tetragonal Ti3Nb2Ru5 in P4/mmm, tetragonal, (1 0 1)-oriented surface, 12.0 Å film by PBEsol → mean density of states in a window of roughly ±0.2 eV centred on EF 0.497 states/eV per atom
TiNb2Ru3 in P4/mmm by rev-vdW-DF2 → mean density of states in a window of roughly ±0.2 eV centred on EF 0.984 states/eV per atom
4H-elemental silver, (10-11)-oriented surface, 11.4 Å film by r²SCAN → mean density of states in a window of roughly ±0.2 eV centred on EF 0.289 states/eV per atom
orthorhombic Y6PtZn5 in Cmmm, orthorhombic, (0 1 0)-oriented surface, 22.3 Å film by HSE12s → mean density of states in a window of roughly ±0.2 eV centred on EF 0.622 states/eV per atom
CoPtSe4 in C2/m by SG4 → mean density of states in a window of roughly ±0.2 eV centred on EF 0.356 states/eV per atom
rhombohedral LaNiSi2 in R-3m, rhombohedral, (11-20)-oriented surface, 7.8 Å film by r²SCAN → mean density of states in a window of roughly ±0.2 eV centred on EF 0.381 states/eV per atom
W5Mo7 in C2/m, (100) surface, 6.7 Å film by PBEsol (remark: doubtful) → mean density of states in a window of roughly ±0.2 eV centred on EF 0.829 states/eV per atom
monoclinic NbW2S3Te3 in Cm, monoclinic by HSE06 → mean density of states in a window of roughly ±0.2 eV centred on EF 0.283 states/eV per atom